{"compound": "hexagonal PPtY", "space_group": "P63/mmc", "method": "r2SCAN", "crystal density [g cm⁻³]": 9.19, "E_compound − E_competing phases [meV atom⁻¹]": -86, "E_coh per atom [eV/atom]": 5.91, "DOS at the Fermi level [per eV per atom]": 0.31}
{"compound": "TlFeSe2", "space_group": "C2/m", "method": "r2SCAN+rVV10", "crystal density [g cm⁻³]": 6.70, "E_compound − E_competing phases [meV atom⁻¹]": -71, "E_coh per atom [eV/atom]": 3.63}
{"compound": "tetragonal Bi2HfO4Se", "space_group": "P4/mmm", "method": "vdW-DF-cx", "crystal density [g cm⁻³]": 10.08, "E_compound − E_competing phases [meV atom⁻¹]": 67}
{"compound": "NaCuAl2O4", "space_group": "P-3m1", "method": "r2SCAN", "crystal density [g cm⁻³]": 4.40, "E_compound − E_competing phases [meV atom⁻¹]": 14, "E_coh per atom [eV/atom]": 5.48}
{"compound": "rhombohedral CsI3", "space_group": "R-3m", "method": "r2SCAN+rVV10", "crystal density [g cm⁻³]": 4.68, "E_compound − E_competing phases [meV atom⁻¹]": 22, "E_coh per atom [eV/atom]": 2.22, "observed": "CsI3 (Pnma): density 4.47 g/cm³"}
{"compound": "cubic Cs2F6MoTl", "space_group": "Fm-3m", "method": "r2SCAN+U", "crystal density [g cm⁻³]": 5.40, "E_compound − E_competing phases [meV atom⁻¹]": -24, "observed": "density 5.32 g/cm³ (elpasolite, powder)"}
{"compound": "tetragonal Be2Pd2Rh", "space_group": "I4/mmm", "method": "r2SCAN", "crystal density [g cm⁻³]": 9.50, "E_coh per atom [eV/atom]": 4.78, "DOS at the Fermi level [per eV per atom]": 0.504}
{"compound": "La2Pt2Sn", "space_group": "P4/mbm", "method": "r2SCAN", "crystal density [g cm⁻³]": 10.56, "E_compound − E_competing phases [meV atom⁻¹]": 15, "E_coh per atom [eV/atom]": 5.69, "DOS at the Fermi level [per eV per atom]": 0.45}
{"compound": "cubic perovskite CaCl3Rb", "method": "r2SCAN", "crystal density [g cm⁻³]": 2.49, "E_compound − E_competing phases [meV atom⁻¹]": 15, "E_coh per atom [eV/atom]": 3.91}
{"compound": "cubic Hg2Na2S3", "space_group": "I213", "method": "r2SCAN+rVV10", "crystal density [g cm⁻³]": 4.23, "E_compound − E_competing phases [meV atom⁻¹]": 154, "E_coh per atom [eV/atom]": 2.43}
{"compound": "Be2(BO3)F·H2O", "space_group": "P1", "method": "r2SCAN", "crystal density [g cm⁻³]": 2.00, "E_compound − E_competing phases [meV atom⁻¹]": -1, "E_coh per atom [eV/atom]": 5.49}
{"compound": "rhombohedral As6Ga3Rb2Zn3", "space_group": "R32", "method": "PBEsol", "crystal density [g cm⁻³]": 4.98, "DOS at the Fermi level [per eV per atom]": 0.26}
{"compound": "VCrNi4Be2", "space_group": "P4/mmm", "method": "r2SCAN", "crystal density [g cm⁻³]": 7.30, "E_compound − E_competing phases [meV atom⁻¹]": 37, "E_coh per atom [eV/atom]": 4.57, "DOS at the Fermi level [per eV per atom]": 0.50}
{"compound": "monoclinic FOV", "space_group": "P21/c", "method": "r2SCAN+rVV10", "crystal density [g cm⁻³]": 4.41, "E_compound − E_competing phases [meV atom⁻¹]": 18, "E_coh per atom [eV/atom]": 5.88, "DOS at the Fermi level [per eV per atom]": 0.33, "observed": "FOV (rutile, P42/mnm): density 4.46 g/cm³ (directly observed density)"}
{"compound": "monoclinic AuHgNaO2", "space_group": "Cc", "method": "r2SCAN", "crystal density [g cm⁻³]": 8.90, "E_compound − E_competing phases [meV atom⁻¹]": 121, "E_coh per atom [eV/atom]": 2.76}
{"compound": "cubic LaSb", "space_group": "F-43m", "method": "PBE", "crystal density [g cm⁻³]": 4.48, "E_compound − E_competing phases [meV atom⁻¹]": 542, "E_coh per atom [eV/atom]": 4.20, "observed": "LaSb (Fm-3m): cohesive energy 913 kJ/mol (heats of formation)"}
{"compound": "rhombohedral Cl6FeTl", "space_group": "R-3", "method": "r2SCAN+U", "crystal density [g cm⁻³]": 4.09}
{"compound": "BiSCl", "space_group": "Pnma", "method": "r2SCAN", "crystal density [g cm⁻³]": 5.63, "E_compound − E_competing phases [meV atom⁻¹]": -35, "E_coh per atom [eV/atom]": 2.94, "observed": "density 6.04 g/cm³ (298 K, X-ray)"}
{"compound": "tetragonal LaVO4", "space_group": "I41/amd", "method": "r2SCAN", "crystal density [g cm⁻³]": 4.63, "E_coh per atom [eV/atom]": 6.60}
{"compound": "trigonal CCr2MnN2", "space_group": "P3m1", "method": "PBE", "crystal density [g cm⁻³]": 6.87, "E_compound − E_competing phases [meV atom⁻¹]": 79, "E_coh per atom [eV/atom]": 5.37, "DOS at the Fermi level [per eV per atom]": 0.72}
{"compound": "orthorhombic AsMg2N3", "space_group": "Cmc21", "method": "r2SCAN", "crystal density [g cm⁻³]": 3.83, "E_compound − E_competing phases [meV atom⁻¹]": -139, "E_coh per atom [eV/atom]": 4.10}
{"compound": "monoclinic CoF6Mn2", "space_group": "C2/m", "method": "r2SCAN+U", "crystal density [g cm⁻³]": 4.44, "E_compound − E_competing phases [meV atom⁻¹]": 25}
{"compound": "triclinic KS3Sn", "space_group": "P-1", "method": "r2SCAN+rVV10", "crystal density [g cm⁻³]": 3.21, "E_compound − E_competing phases [meV atom⁻¹]": 22, "E_coh per atom [eV/atom]": 3.54}
{"compound": "monoclinic CrF4V", "space_group": "C2/m", "method": "r2SCAN", "crystal density [g cm⁻³]": 3.92, "E_compound − E_competing phases [meV atom⁻¹]": 41, "E_coh per atom [eV/atom]": 4.81}
{"compound": "TlPb3PrTe5", "space_group": "R3m", "method": "r2SCAN", "crystal density [g cm⁻³]": 7.29}
{"compound": "cubic Ga2MgRh", "space_group": "Fm-3m", "method": "PBE", "crystal density [g cm⁻³]": 7.15, "E_compound − E_competing phases [meV atom⁻¹]": 137, "E_coh per atom [eV/atom]": 3.45, "DOS at the Fermi level [per eV per atom]": 0.31}
{"compound": "trigonal CaIn2Mg2N4", "space_group": "P-3m1", "method": "r2SCAN", "crystal density [g cm⁻³]": 4.89, "E_compound − E_competing phases [meV atom⁻¹]": 17, "E_coh per atom [eV/atom]": 3.87, "DOS at the Fermi level [per eV per atom]": 0.01}
{"compound": "rhombohedral B2BaHfO6", "space_group": "R-3m", "method": "r2SCAN", "crystal density [g cm⁻³]": 5.54, "E_compound − E_competing phases [meV atom⁻¹]": 8, "E_coh per atom [eV/atom]": 6.98}
{"compound": "monoclinic BiCu2LaS4", "space_group": "Pc", "method": "PBE", "crystal density [g cm⁻³]": 6.05, "E_compound − E_competing phases [meV atom⁻¹]": 36, "E_coh per atom [eV/atom]": 4.10}
{"compound": "Hf3Ni2Os3B2", "space_group": "Cmmm", "method": "r2SCAN", "crystal density [g cm⁻³]": 15.42, "E_compound − E_competing phases [meV atom⁻¹]": 15, "E_coh per atom [eV/atom]": 7.16, "DOS at the Fermi level [per eV per atom]": 0.24}
{"compound": "CCdTi2 MAX phase", "method": "r2SCAN", "crystal density [g cm⁻³]": 6.13, "E_compound − E_competing phases [meV atom⁻¹]": 14, "E_coh per atom [eV/atom]": 5.14, "DOS at the Fermi level [per eV per atom]": 0.46}
{"compound": "hexagonal AlBO4Sr", "space_group": "P-6", "method": "r2SCAN", "crystal density [g cm⁻³]": 3.96, "E_compound − E_competing phases [meV atom⁻¹]": 53, "E_coh per atom [eV/atom]": 6.36}